Calculated properties

1. amorphous silicon aluminum boron oxide (Si0.81Al0.13B0.06O1.905): r2SCAN+rVV10 (remark: a learned potential made the glass) mass density 2.21 g/cm³
2. amorphous Sb37Ge6Te57: r2SCAN+rVV10 (remark: a learned potential made the glass) mass density 5.795 g/cm³, elastic modulus 20.942 GPa, mean coordination 2.723, mean nearest-neighbour bond distance 2.878 Å, energy of formation 0.020 eV atom⁻¹
3. amorphous SiLaON (25.2 at.% Si, 13 at.% La, 45.8 at.% O and 16.1 at.% N): r2SCAN+rVV10 (remark: a learned potential made the glass) mass density 4.17 g/cm³
4. amorphous Fe-Ni-Hf (23 at.% Ni and 14 at.% Hf, balance Fe): DFT (r2SCAN) (remark: a learned potential made the glass) mass density 9.45 g/cm³